DFT results

r2SCAN meta-GGA predicts that MgZn2-type Re2Er has an average net Bader charge per Er atom of 1.52 e and an average net Bader charge per Re atom of -0.76 e.

r2SCAN meta-GGA gives La12Co5In (Immm) an average net Bader charge per La atom of 0.76 e, an average net Bader charge per Co atom of -1.46 e and an average net Bader charge per In atom of -1.80 e.

r2SCAN+rVV10 gives beta-UO4H2 an average net Bader charge per U atom of 3.09 e, an average net Bader charge per O atom of -1.09 e and an average net Bader charge per H atom of 0.64 e.

r2SCAN+rVV10 gives Zr4SrTe8 (C2/m, no. 12) an average net Bader charge per Sr atom of 1.48 e, an average net Bader charge per Zr atom of 1.72 e and an average net Bader charge per Te atom of -1.04 e.

r2SCAN+U gives Ti3UBa4O12 (I4/mmm, no. 139) an average net Bader charge per Ba atom of 1.58 e, an average net Bader charge per U atom of 2.74 e, an average net Bader charge per Ti atom of 2.27 e and an average net Bader charge per O atom of -1.32 e.

r2SCAN+rVV10 predicts that ZnTlAsSe3 (P21/m, no. 11) has an average net Bader charge per Tl atom of 0.59 e, an average net Bader charge per Zn atom of 0.77 e, an average net Bader charge per As atom of 0.65 e and an average net Bader charge per Se atom of -0.67 e.

r2SCAN+U+rVV10 gives Cs4Bi2MnCl12 (R-3m) an average net Bader charge per Cs atom of 0.88 e, an average net Bader charge per Bi atom of 1.71 e, an average net Bader charge per Mn atom of 1.47 e and an average net Bader charge per Cl atom of -0.70 e.

r2SCAN meta-GGA predicts that In2Pt3Sb (Cmcm, no. 63) has an average net Bader charge per Pt atom of -0.84 e, an average net Bader charge per In atom of 0.88 e and an average net Bader charge per Sb atom of 0.75 e.